{"formula": "In-Ga-Zn oxide (amorphous, 1:3:2 metal atomic ratio)", "case": "Zn atom (neighbours O at 1.92, 1.93, 1.96 and 2.08 Å; nearest metal Zn at 2.78 Å; 3.02 Å from the defect) at interstitial H (charge 0; as H on metal; nearest metals In at 2.2 Å, Ga at 2.7 Å, Ga at 2.9 Å, Zn at 3.0 Å and Zn at 3.0 Å)", "xc": "HSE06 on r2SCAN geometries", "remark": "a learned potential made the glass; this form is never the stable one in HSE06", "spin-up minus spin-down s-electron count in the atomic PAW sphere [electrons]": -0.001, "p-orbital spin population in the atom's PAW sphere [electrons]": -0.001, "net spin of d character in the atom's projector augmented-wave sphere [electrons]": 0.000}
{"formula": "amorphous GaZnO_x (Ga/Zn = 1/2)", "case": "Zn atom (neighbours O at 1.89, 1.92, 2.10, 2.23 and 2.31 Å; nearest metal Ga at 2.78 Å; 6.88 Å from the defect) at an O vacancy holding one H (charge 0; as H on metal; the missing O was bonded to 2 Ga and 1 Zn; nearest metals Zn at 1.6 Å, Ga at 1.8 Å, Zn at 3.0 Å, Ga at 3.0 Å and Zn at 3.4 Å)", "xc": "HSE06 on r2SCAN geometries", "remark": "a learned potential made the glass; this form is never the stable one in HSE06", "spin-up minus spin-down s-electron count in the atomic PAW sphere [electrons]": -0.002, "p-orbital spin population in the atom's PAW sphere [electrons]": -0.001, "net spin of d character in the atom's projector augmented-wave sphere [electrons]": 0.001}